Calculated properties

We ran MPB, on r2SCAN with the gap of HSE06 on HfZrON2 (Ibca) and found that its minimum waveguide pitch (two guides, λ = 532 nm) is 545 nm.

When Hf3TiSn4O12 (R-3, rhombohedral) is calculated with MPB, on r2SCAN with the gap of HSE06, the minimum waveguide pitch (two guides, λ = 532 nm) is 777 nm.

We ran MPB, on r2SCAN with the gap of HSE06 on GeTa2O6 (C2/c, monoclinic) and found that its minimum waveguide pitch (two guides, λ = 532 nm) is 662 nm.

When Ba8HfTi7O24 (I4mm, tetragonal) is calculated with MPB, on r2SCAN with the gap of HSE06, the minimum waveguide pitch (two guides, λ = 532 nm) is 721 nm.

When BaTi2SnO6 (R3m, rhombohedral) is calculated with MPB, on r2SCAN with the gap of HSE06, the minimum waveguide pitch (two guides, λ = 532 nm) is 584 nm.